Calculations on a slab cut parallel to the (110) plane of cobalt (Co) (thickness ≈ 9 Å, Cu substituted for the outermost Co) with PBEsol yield an E$_{vac}$ − E$_{F}$ of 4.66 eV.
Calculations on ordered Hf$_{0.5}$Ti$_{0.5}$N (space group Pmmn) with LDA yield a N(E) within ~0.2 eV of E$_{F}$ of 0.336 states/eV per atom.
With PBE+D3(BJ), we obtain for Bi substituting for S in 2H-MoS2 (space group P63/mmc) (1 in 16) an a-axis lattice constant of 3.157 angstrom, a unit-cell parameter c of 12.44 angstrom, a mean dopant-site bond length (CN = 3) of 2.869 angstrom and a change in average atomic volume of 3.687 %.
Calculations on B substituting for N in rock-salt HfN (space group Fm-3m) (1 in 16) with MACE-MPA-0 (machine-learned potential) yield an energy of substitution of 1.52 eV.
Calculations on the intermetallic Ti$_{2}$TaAl$_{3}$ (110) surface (space group Pmmm) (6.9 Å thin film) with RPBE yield an E$_{vac}$ − E$_{F}$ of 4.08 eV.
With PBE, we obtain for bismuth gallium oxide (BiGaO$_{3}$) (space group C2/m) an a-axis lattice constant of 12.34 angstrom, a b-axis lattice constant of 3.241 angstrom, a unit-cell parameter c of 7.169 angstrom, a theoretical density of 7.860 g/cc, a mean nearest-neighbor separation of 2.049 angstrom and a β (conventional cell) of 105.7 deg.
With PBE, we obtain for the point defect C$_{i}^{×}$ in yttrium hexaboride (YB$_{6}$) (space group Pm$\bar{3}$m) (periodic cell with 28 atoms) a N(E) within ~0.4 eV of E$_{F}$ of 0.101 states/eV per atom.
With LDA, we obtain for Ga$_{2}$BP$_{3}$ (space group Cc) a V/N of 16.4 Å³ per atom.
Calculations on a (0001) slab of germanium (Ge) (space group P6$_{3}$/mmc) (5.0 Å thin film) with revPBE yield a N(E) within ~0.2 eV of E$_{F}$ of 0.311 states/eV per atom.
Calculations on the point defect v$_{In}^{×}$ (next to 1 As and 3 P) in ordered InP$_{0.75}$As$_{0.25}$ (space group Amm2) (periodic cell with 32 atoms) with r2SCAN+rVV10 (remark: doubtful: the moment doesn't fit the electron count, so bands are partly filled on this k-mesh) yield a total spin moment per cell of 1.339 Bohr magnetons and a max. atomic spin moment m$_{s}$ of 0.177 Bohr magnetons.
With SevenNet-0 (machine-learned potential), we obtain for ordered Hf$_{0.5}$Zr$_{0.5}$SnO$_{4}$ (space group P222) a highest Gamma-point phonon wavenumber of the calculated cell of 709.9 cm⁻¹.
With r2SCAN+D3(BJ), we obtain for the point defect O$_{i}^{×}$ in zinc selenide (ZnSe) (space group I$\bar{4}$m2) (+1.2% biaxial (001) strain, 32-atom supercell, Se-rich conditions) (remark: doubtful: it includes the strain energy of another functional's geometry) an energy of formation of 0.17 eV.
Calculations on the (100) surface of rutile GeO2 (space group P42/mnm) (8.9 Å film) with PBEsol yield a specific surface energy of 1.05 J/m2.
With PBEsol, we obtain for the hexagonal sodium antimonide (0001) surface (space group P6$_{3}$/mmc) (4.7 Å thin film) a CBM depth below vacuum of 2.16 eV. Measurements on Na3Sb (hexagonal, P63/mmc) find an electron affinity of 2.5 eV (n-type).
Calculations on the point defect v$_{Ni}^{×}$ in Ni$_{2}$SbPS$_{6}$ (space group P31m) (periodic cell with 30 atoms) with rev-vdW-DF2 yield an avg. 1NN radial relaxation around the defect (+ outward, − inward) of 0.091 angstrom and a maximum change in position of a host atom of 0.182 angstrom.
Calculations on Si substituting for P (next to 1 Ga and 3 In) in In2Ga2AlP5 (space group R3m) (20% Si) with PBE yield an a-axis lattice constant of 3.983 angstrom, a unit-cell parameter c of 50.67 angstrom, a mean dopant-site bond length (CN = 4) of 2.577 angstrom and a change in average atomic volume of 0.797 %.
Calculations on the (100) surface of NiPb3P4 (space group I-42m) (11.9 Å film) with PBE yield an E$_{vac}$ − E$_{F}$ of 4.24 eV.
With PBEsol, we obtain for Cs$_{6}$OBr$_{3}$Cl (space group R$\bar{3}$c) an electron band mass of 0.37 mₑ.
With PBE, we obtain for HfTiVMoO8 (space group P2) a theoretical density of 5.559 g/cc, a mean nearest-neighbor separation of 1.971 angstrom, an a-axis lattice constant of 5.505 angstrom, a b-axis lattice constant of 5.511 angstrom, a unit-cell parameter c of 5.644 angstrom and a β (conventional cell) of 119.0 deg.
Calculations on a sheet of InSbSeTe2 (space group R3m) (2 layers) with PBE+D3(BJ) yield an electron band mass of 0.29 mₑ.
With PBE, we obtain for a (010) slab of rhodium platinum oxide (RhPtO$_{4}$) (space group Cmmm) (6.4 Å thin film) an E$_{vac}$ − E$_{F}$ of 6.53 eV.
With r2SCAN, we obtain for the point defect v$_{Si}^{×}$ (site 3 of 5) in ordered Ge$_{0.25}$Si$_{0.75}$ (space group R3) (24-atom host supercell, Si-rich regime) (remark: doubtful: it includes the strain energy of another functional's geometry) an energy of formation of 4.07 eV.
Calculations on indium bismuth scandium telluride (InBiSc$_{2}$Te$_{6}$) (space group Pm) with PBE+D3(BJ) yield a highest Gamma-point phonon wavenumber of the calculated cell of 232.6 cm⁻¹ and a ΔH$_{mix}$ relative to BiScTe$_{3}$ (R3m) and InScTe$_{3}$ (R3m) of -0.925 meV/atom.
Calculations on Sb substituting for Te in PtSeTe (space group P3m1) (11.1% Sb) with PBEsol yield an a-axis lattice constant of 3.912 angstrom, a unit-cell parameter c of 4.931 angstrom, a mean dopant-site bond length (CN = 3) of 2.669 angstrom and a change in average atomic volume of -0.250 %.
Calculations on the point defect v$_{Si}^{×}$ (next to 3 C) in Si$_{4}$C$_{3}$Ge (space group Amm2) (periodic cell with 32 atoms) with r2SCAN yield a N(E) within ~0.4 eV of E$_{F}$ of 0.069 states/eV per atom.
With PBEsol, we obtain for B substituting for C in TiNbCN (space group P3m1) (11.1% B) a N(E) within ~0.4 eV of E$_{F}$ of 0.669 states/eV per atom.
Calculations on InAl$_{2}$AsSb$_{2}$ (space group I$\bar{4}$m2) with HSE06@PBE yield a calculated maximum gap around the Fermi energy of 1.071 eV and a calculated gap between the highest occupied and lowest unoccupied levels of 1.071 eV.
Calculations on magnesium beryllium oxide (MgBe$_{3}$O$_{4}$) (space group Cm) with r2SCAN (remark: doubtful: it includes the strain energy of another functional's geometry) yield a heat of formation of -2.85 eV per atom.
Calculations on a (11$\bar{2}$0) slab of scandium aluminate (ScAlO$_{3}$) (space group R3c) (7.6 Å thin film) with PBEsol yield a CBM depth below vacuum of 2.90 eV.
With LDA, we obtain for a sheet of BiSbSeTe2 (space group R3m) (1 layer) a calculated energy gap of 0.75 eV.
With LDA, we obtain for a (0001) slab of cobalt silicide (Co$_{3}$Si) (space group P6$_{3}$/mmc) (7.9 Å thin film) (remark: doubtful: it includes the strain energy of another functional's geometry) a specific surface energy of 2.67 J/m2.
Calculations on ordered CuIn$_{0.5}$Al$_{1.5}$ (space group Fmm2) with PET-OMat-S (machine-learned potential) yield a lowest zone-centre optic mode frequency (negative when imaginary) of 94.93 cm⁻¹.